First-principles data

## CaSc4Rh5 [P4/mmm]
r²SCAN results
computed band gap: 0.00 eV

## Rb2CaCl4 [I4/mmm]
HSE06 results
computed band gap: 6.18 eV

## Ag2CuSbSe4 [I-42m]
HSE06 results
computed band gap: 0.00 eV

## InAl2N3 [P63mc]
G0W0 with spin-orbit coupling results
computed band gap: 2.78 eV

## Ti3RuO8 [Immm]
r²SCAN+rVV10 results
computed band gap: 0.30 eV

## Ti4In2CO [P-3m1]
r²SCAN+rVV10 results
computed band gap: 0.00 eV

## CaSc2O4 [Fd-3m]
HSE06 results
computed band gap: 5.58 eV

## cubic Ti2C, spin polarisation off
r²SCAN results
computed band gap: 0.00 eV

## K8Pb3SnCl16 [C2/m]
r²SCAN+rVV10 results
computed band gap: 3.18 eV

## TmP5 [P21/m]
HSE06 results
remark: 4f levels left out
computed band gap: 0.66 eV

## Ca3SbBr3 [Pm-3m]
HSE06 results
computed band gap: 2.45 eV

## CdZr6N4 [Cmcm]
r²SCAN+rVV10 results
computed band gap: 0.00 eV

## Pb3(BO3)2 [C2/m]
G0W0 with spin-orbit coupling results
computed band gap: 4.36 eV

## smithsonite (ZnCO3) [R-3c]
HSE06 results
computed band gap: 5.83 eV

## SiSeS [P21/c]
r²SCAN+rVV10 results
computed band gap: 3.07 eV

## Hf5Ga3 [P63/mcm]
r²SCAN+rVV10 results
computed band gap: 0.00 eV